Computed values

## Sn$_{3}$GeO$_{8}$ (Immm, no. 71), neutral missing oxygen atom (VO) (site 3 of 3), 24-atom cell, μ$_{i}$ = μ$_{i}$(pure element)
MACE-MPA-0 (machine-learned potential) results
defect formation enthalpy ΔH$_{f}$: 4.0 eV

## Al2AsP (P-4m2)
HSE06 results
remark: doubtful: it includes the strain energy of another functional's geometry
mixing enthalpy with respect to F$\bar{4}$3m AlAs and F$\bar{4}$3m AlP: 8.937 meV per atom

## InGaSSe (Cm, no. 8)
PET-MAD-S 1.6+D3(BJ) (machine-learned potential) results
minimum optical phonon frequency ω$_{min}$ at the Γ point (imaginary modes negative): 46.81 1/cm

## monoclinic AlAs2Ga4InP4 (010) surface (Cm), 17.8 Å thin film
HSE06@PBE results
theoretical minimum vertical band gap: 1.890 eV

## Zr$_{2}$NbMoC$_{4}$ (zirconium niobium molybdenum carbide) (P$\bar{1}$, no. 2)
PBE results
density of states within about 0.4 eV of the Fermi energy: 0.358 states/eV per atom

## zirconium germanate (ZrGeO$_{4}$) (Cmmm, no. 65), (010) surface plane, 13.4 Å thick layer
HSE06@PBE results
theoretical minimum vertical band gap: 3.104 eV

## WNbS$_{3}$Te (P3m1, no. 156), arsenic on the sulfur site (AsS) (site 3 of 3), 16.7% As doping
PBEsol results
remark: doubtful
density of states within about 0.4 eV of the Fermi energy: 0.654 states/eV per atom

## titanium(III) oxide (Ti$_{2}$O$_{3}$) (R$\bar{3}$c, no. 167), (0001) surface plane, 11.5 Å thick layer
LDA results
density of states within about 0.2 eV of the Fermi energy: 0.846 states/eV per atom

## Al3PAs2 (P3m1), (11-20) surface, 6.0 Å film
PBE results
CBM depth below vacuum: 5.1 eV

## germanium monoxide (GeO) (P4/nmm, no. 129), free-standing 2D crystal, N = 3 layers
GLLB-SC results
directionally averaged hole effective mass (harmonic mean): 2.430 m_e

## vacancy-ordered double perovskite cesium zirconium iodide (111) surface, 6.7 Å thick layer
WC results
remark: doubtful: it includes the strain energy of another functional's geometry
surface energy: 0.0 J/m^2

## Ba4SO3 (Pm-3m)
PBEsol results
ΔE$_{f}$: -2.3 eV per atom

## SiSn (P1, no. 1), neutral missing tin atom (VSn) (site 1 of 6), Si-rich environment, 24 atoms per supercell
PET-OMat-S (machine-learned potential) results
defect formation enthalpy ΔH$_{f}$: 1.6 eV

## vacancy-ordered layered perovskite cesium bismuth bromide
r²SCAN+D3(BJ)-ATM results
ΔE$_{f}$: -1.6 eV per atom

## Bi2Te3-type indium(III) telluride (R$\bar{3}$m, no. 166)
PBE results
ΔE$_{f}$: -0.2 eV per atom
experimental value: In2Te3 (F-43m): formation enthalpy -47.4 kcal/mol (298 K, combustion calorimetry)

## In$_{2}$SeS (P6$_{3}$mc, no. 186), free-standing 2D crystal, 1 monolayer
rVV10 results
ΔE$_{f}$: -0.5 eV per atom